Simulation summary

Ti-alloyed polar Pca2₁ HfO2 with Ti on 6.25% of cation sites, fully relaxed at zero stress, one Hf30Ti2O64 special quasirandom structure, uniform switching path that exchanges the polar and spacer layers by r2SCAN+rVV10 (remark: this method missed its lab check; real films switch at far lower fields) -> intrinsic Ec from the steepest slope of the path (forward) 13.2 MV/cm, intrinsic coercive field from the maximum slope of the switching path, backward 13.3 MV/cm
Ce-alloyed polar Pca2₁ ZrO2 with Ce on 6.25% of cation sites, (111) film with εxx = εyy = +2% in the film plane, one Zr30Ce2O64 SQS supercell, homogeneous reversal via space group Pbcm, O atoms traversing the cation planes by r2SCAN+rVV10 (remark: this method missed its lab check; real films switch at far lower fields) -> intrinsic Ec from the steepest slope of the path (forward) 13.9 MV/cm, intrinsic coercive field from the maximum slope of the switching path, backward 14.2 MV/cm